DFT results

compound	functional	remark	activation energy (Ea) relative to the adsorbed reactant state [eV]
loss of one H atom from adsorbed MoHF5 to the Mo(110) surface, leaving MoF5* and H*	optB88-vdW//rev-vdW-DF2	the same calculation in rev-vdW-DF2 missed its lab check; the barrier may be too low, as DFT didn't follow the whole path	0.53
the reaction CCHCHCCC* → CCHCHCC* + C* on Ru(10-11)	optB88-vdW//rev-vdW-DF2	the same calculation in rev-vdW-DF2 missed its lab check	1.28